Simulation summary

indium gallium zinc oxide (ZnInGaO4) [No. 160], Ca_In, ordered structure, -1 charge state
functional: r2SCAN meta-GGA
on-site force constant of Ca along the softest direction: 6.2 eV/Å²
on-site force constant of Ca along the intermediate principal axis: 13.3 eV/Å²
on-site force constant of Ca along the stiffest direction: 13.3 eV/Å²

zinc-blende GeSi, Ca_Ge, off-center calcium in the -2 charge state, ordered host model
functional: r2SCAN meta-GGA
remark: rough, as an atom is too loosely held to be harmonic
on-site force constant of Ca along the softest direction: 4.1 eV/Å²
on-site force constant of Ca along the intermediate principal axis: 4.1 eV/Å²
on-site force constant of Ca along the stiffest direction: 9.9 eV/Å²

wurtzite aluminum nitride [No. 186], Ca_Al, in the q = -1 charge state
functional: r2SCAN meta-GGA
on-site force constant of Ca along the softest direction: 14.8 eV/Å²
on-site force constant of Ca along the intermediate principal axis: 18.0 eV/Å²
on-site force constant of Ca along the stiffest direction: 18.0 eV/Å²